Formula, Space group, System, Theory, Work function [eV]
LaCoIn5, P4/mmm, "(100) surface, ending in half a plane of In over LaCoIn2", r2SCAN, 4.0